First-principles data

According to r2SCAN meta-GGA, MgMnCd2 (space group Fm-3m) has a calculated density of 6.62 g cm⁻³, a cohesive energy of 1.79 eV atom⁻¹ and a DOS at EF of 0.304 per eV per atom.

According to HSE06 hybrid DFT, K₄Ag₂Te (space group No. 166) has a formation energy from the elements of -0.35 eV atom⁻¹.

At the r2SCAN meta-GGA level, La3YO6 (space group P3m1) shows an atomic volume of 15.7 Å³/atom.

At the HSE06 hybrid DFT level, dialuminum tritelluride (space group No. 9) shows a theoretical bandgap energy of 2.08 eV. In experiments on Al2Te3 (phase not stated), the band gap is 2.4 eV.